DFT results

DFT-r2SCAN predicts that orthorhombic Ti₃Sn₇O₂₀ (No. 65) has a mass density of 6.18 g/cm3, a decomposition energy ΔEd (compound minus competing phases) of 30 meV/atom and an energy of cohesion of 5.37 eV per atom.

DFT-r2SCAN gives Ba4CaCo2N4 (P21/c) a modulus of rigidity of 19 GPa and a modulus of elasticity of 50 GPa.

AMSET without the carriers' screening of phonons (r2SCAN's bands fitted to HSE06's, with spin-orbit coupling) predicts that rhombohedral diindium triselenide (No. 160) (temperature: 600, bands: hse06, carriers: holes, doping: 19) has a thermoelectric power from AMSET for 10¹⁹ holes/cm³ at 600 K of 549 μV/K, a maximum p-type power factor at 600 K from AMSET of 13.6 μW/(cm K²), a (S²σ)_max for hole doping along the highest-PF axis (AMSET, T = 600 K) of 19.4 μW/(cm K²), a thermoelectric power factor (PF) anisotropy ratio, best/worst axis, with hole doping optimized for the best axis (AMSET, T = 600 K) of 10.1 and a ZT_max (p-type, T = 600 K, κph assumed) of 0.64.

the Bethe-Salpeter equation (on r2SCAN's bands) predicts that orthorhombic potassium triniobate (No. 63) (gap: G0W0) has a S1 exciton binding energy (BSE) of 0.863 eV, a splitting between the lowest singlet and the lowest bright exciton of 336 meV, a splitting between the lowest singlet and the first non-dark singlet of 151 meV, a total oscillator strength of the lowest bright exciton of 1.46 per nm³, a f_osc (first bright exciton, optimal polarization) of 4.4 per nm³ and an exciton singlet–triplet splitting of 38.6 meV.

DFT-r2SCAN predicts that rhombohedral Mg₃Zn(O₂)₄ (No. 148) has a bulk modulus K of 147 GPa.

DFT-r2SCAN predicts that GaAl4As5 (I-4) has a mass density of 4.01 g/cm3, a decomposition energy ΔEd (compound minus competing phases) of 2 meV/atom and an energy of cohesion of 3.75 eV per atom.

DFT-HSE06 predicts that tetragonal Zn₂SnP₂Te (No. 119) has an assured hole Fermi surface complexity factor (HSE06) of 0.8, an assured DOS mass md* for holes from HSE06 of 0.30 m_0, a HSE06 Fermi surface complexity factor for electrons of 1, a minimum eigenvalue of the electron effective mass tensor at the HSE06 level of 0.15 m_0, a HSE06 electron effective mass along the heaviest direction of 0.19 m_0 and a min[E_CB2(k) − E_CB1(k)] for k near the CBM (HSE06) of 0.38 eV.

a fit to the RPA's screening (on r2SCAN's bands) gives Mg2ZnO3 (Immm) a screening wave vector of 1.47 Å⁻¹.

DFT-r2SCAN predicts that the (32-51) surface of Nb12SnGe3 (R-3c) has a γ_surf of 2.12 J/m2.

DFT-r2SCAN predicts that cubic LiSbSe₂ (No. 227) (remark: without LO-TO splitting) has a highest-frequency Γ mode without LO–TO splitting of 239 cm^-1.

a photodiode's simulation (drift-diffusion, with HSE06's gap and carriers and r2SCAN+rVV10's spectrum) predicts that monoclinic OsAs₂P₂ (No. 14) (wavelength: 650, thickness: 1000, diameter: 20, bias: 1, gap: HSE06, bands: hse06) has a photodetector bandwidth of 16.05 GHz, a QE at 650 nm of 98 %, a η × f_3dB of 15.78 GHz and a J_sat of 1611.0 A/cm².

DFT-r2SCAN gives Mo2RuAl4B2 (I-4m2) an enthalpy of formation of -0.57 eV per atom.